Simulation summary

WC gives ordered Si0.125Ge0.875 (space group No. 215) (remark: doubtful: it includes the strain energy of another functional's geometry) an enthalpy of mixing ΔH_mix with respect to pure Fd-3m silicon and Fd-3m germanium of 7.764 meV atom⁻¹.